Compound; Case; Functional; Remark; Result
InGaZnO4 quenched into the amorphous state at 3 K ps⁻¹; Zn atom (bonded to 5 O at 1.92 to 2.29 Å), quenched sample no. 2, free of defects; LAK on r2SCAN geometries; "such values missed their lab check; a learned potential made the glass; the sign means little, as η is near 1"; ⁶⁷Zn quadrupolar coupling constant C_Q -25.3 MHz
amorphous In-Zn mixed oxide with a molar In-to-Zn ratio of 1:5; Zn atom (bonded to 4 O at 1.96 to 2.01 Å), quenched sample no. 2, free of defects; r2SCAN with semicore states; "such values missed their lab check; a learned potential made the glass; the sign means little, as η is near 1"; ⁶⁷Zn quadrupolar coupling constant C_Q -15.5 MHz
amorphous In-Zn mixed oxide with a molar In-to-Zn ratio of 1:3; Zn atom (bonded to 4 O at 1.98 to 2.03 Å), quenched sample no. 2, free of defects; r2SCAN with semicore states; "such values missed their lab check; a learned potential made the glass"; ⁶⁷Zn quadrupolar coupling constant C_Q 17.1 MHz
amorphous 1:1:4 indium-gallium-zinc oxide; "Zn atom (bonded to 4 O; 3.75 Å from the defect) at interstitial H (charge -1; as H on metal; nearest metals Ga at 1.6 Å, In at 2.2 Å, Zn at 2.5 Å, In at 3.4 Å and Ga at 3.5 Å)"; r²SCAN; "such values missed their lab check; a learned potential made the glass; usually not the lowest form at this charge; includes a lasting rearrangement of the glass; the sign means little, as η is near 1"; "⁶⁷Zn quadrupolar coupling constant C_Q 15.8 MHz; electric field gradient asymmetry parameter 0.97"